Computed values

formula & space group & functional & average distance from B to its 4 nearest neighbors [angstrom] & average distance from Al to its 4 nearest neighbors [angstrom] \\
\hline
Ga4AlBAs4Sb2 & Cm & HSE06 & 2.220 & 2.516 \\